DFT results

## InGaZnO<sub>4</sub> in the amorphous phase, Ga atom (with a share of the trapped electrons; neighbours O at 1.85, 1.88 and 1.90 Å; nearest metal In at 2.62 Å; 1.63 Å from the defect) at an O vacancy (charge 0; the missing O was bonded to 1 In, 1 Ga and 1 Zn; nearest metals In at 1.6 Å, Ga at 1.6 Å, Zn at 2.7 Å, Zn at 3.1 Å and Ga at 3.4 Å)
LAK ΔSCF on r2SCAN geometries results
remark: not checked against measurements; a learned potential made the glass
core-level Ga 2p binding-energy shift (relative to its element's mean in the defect-free film): -0.79 eV

## Ga<sub>2</sub>O<sub>3</sub> in the amorphous phase, Ga atom (neighbours O at 1.87, 1.90, 1.91, 1.96 and 1.99 Å; nearest metal Ga at 2.88 Å), defect-free, melt-quenched sample 2
LAK ΔSCF on r2SCAN geometries results
remark: not checked against measurements; a learned potential made the glass
core-level Ga 2p binding-energy shift (relative to its element's mean in the defect-free film): -0.06 eV

## amorphous In-Ga-Zn-O (In:Ga:Zn = 1:3:2), Ga atom (neighbours O at 1.83, 1.88 and 1.89 Å; H at 1.58 Å; nearest metal Ga at 2.99 Å; 1.58 Å from the defect) at an O vacancy holding two H (charge 0; as two H on metals; the missing O was bonded to 2 Ga and 1 Zn; nearest metals Ga at 1.7 Å, Zn at 2.0 Å, Ga at 2.0 Å, Ga at 3.1 Å and In at 3.4 Å)
r2SCAN ΔSCF results
remark: not checked against measurements; a learned potential made the glass
core-level Ga 2p binding-energy shift (relative to its element's mean in the defect-free film): -0.19 eV

## a-InGaO (In:Ga = 1:1), Ga atom (neighbours O at 1.82, 1.84, 1.90 and 1.91 Å; nearest metal In at 3.17 Å; 2.36 Å from the defect) at interstitial H (charge +1; as a hydroxyl; nearest metals Ga at 2.4 Å, In at 2.7 Å, Ga at 3.0 Å, Ga at 3.0 Å and In at 3.1 Å)
HSE06 ΔSCF on r2SCAN geometries results
remark: not checked against measurements; a learned potential made the glass; without the cell's charged background, about 0.2 eV higher per unit of positive charge
core-level Ga 2p binding-energy shift (relative to its element's mean in the defect-free film): 0.61 eV